| Formula | Space group | Method | Result |
|---|---|---|---|
| CsFe₂As₂ | I4/mmm | PBEsol | largest local moment 1.00 μB; μ_0M_s 0.00 T; absolute value of the spin polarization at E_F 0.0 %; FM stabilisation energy against the most favourable competing order -10 meV per magnetic atom |
| Ga₄P₃SCl | Pca2₁ | r2SCAN+D4 | net magnetization 0.00 μ_B/atom |